Task: estimate the r²SCAN result for an O atom (bonded to 2 In, 1 Ga and 1 Zn; 3.61 Å from the defect) at interstitial H (charge -1; as a hydroxyl; nearest metals Ga at 2.4 Å, Ga at 2.5 Å, Zn at 2.5 Å, Ga at 2.8 Å and In at 2.8 Å) in a-InGaZnO<sub>4</sub> model prepared by cooling at 3 K/ps (remark: such values missed their lab check; a learned potential made the glass; the structure isn't a minimum in HSE06; metals trap two of the electrons, and in HSE06 such forms are almost never as stable as charge +1; includes a lasting rearrangement of the glass).
Answer: NQCC C_Q for ¹⁷O -1.70 MHz and EFG asymmetry parameter η 0.75